DFT results

AgIn2AsTe2 in I-4m2 | GGA-PBEsol | lowest optical phonon at the zone centre (negative if imaginary): 29.59 cm⁻¹ | mean lattice thermal conductivity at 300 K: 3.090 W/(m K) | lattice thermal conductivity across the c axis at 300 K: 3.372 W/(m K) | mean lattice thermal conductivity at 300 K with a single isotope of each element: 3.103 W/(m K)
Ga3ScO6 in R-3 | r²SCAN+D3(BJ)-ATM | calculated band gap: 3.40 eV
SrAu2Al2 in I4/mmm | GGA-PBEsol | density of states within about 0.2 eV of the Fermi level: 0.501 states/eV per atom | Drude plasma energy (mean over directions): 5.810 eV | Drude plasma energy (in the basal plane): 6.309 eV | resistivity times mean free path, ρλ (mean over directions): 10.99 10⁻¹⁶ Ω m² | resistivity times mean free path, ρλ (in the basal plane): 9.344 10⁻¹⁶ Ω m² | resistivity times mean free path, ρλ (along c): 16.98 10⁻¹⁶ Ω m²
AgCuHgSiSe4 in I-4 | HSE06 hybrid DFT | volume: 24.3 Å³/atom
GaAl2P3 in Immm, on the lattice of GaAl2As3 | M11-L | density of states within about 0.2 eV of the Fermi level: 0.563 states/eV per atom
Hf4Al2Si3Ge in Cm | SOGGA | volume: 16.5 Å³/atom
Ni5AuSn6 in R-3, at 12 GPa | r²SCAN+rVV10+SOC | density of states within about 0.4 eV of the Fermi level: 0.403 states/eV per atom
KPbF3 in Pmmn | r2SCAN meta-GGA | energy of formation: -2.66 eV/atom
HfPt2SSe5 in P3m1, on the lattice of TiPt2SSe5 | rVV10 | lowest optical phonon at the zone centre (negative if imaginary): 26.54 cm⁻¹
ordered Cs0.5Rb0.5MgP in P4mm | r2SCAN meta-GGA (remark: without LO-TO splitting) | top optical phonon: 339 cm-1
W3Te4 in P6_3/m, +3% uniaxial strain along [1-100] | PET-OMat-S (machine-learned potential) | volume: 25.4 Å³/atom
baddeleyite-type titania in P2_1/c, +1.5% biaxial strain in the (001) plane | optB88-vdW | calculated smallest direct gap: 2.279 eV; vs expt.: unstrained TiO2 (anatase, I41/amd): smallest direct gap 3.5 eV
Cd3Be3S5Te in P3m1 | BEEF-vdW | volume: 21.5 Å³/atom
Y3InN in Pm-3m | BEEF-vdW | volume: 22.5 Å³/atom
Sc4YN5 in I4/m | r²SCAN+rVV10 (remark: doubtful: it includes the strain energy of another functional's geometry) | energy of formation: -2.21 eV/atom
HgSbS3 in Cmc21 | HSE06+D3(BJ) | energy of formation: -0.22 eV/atom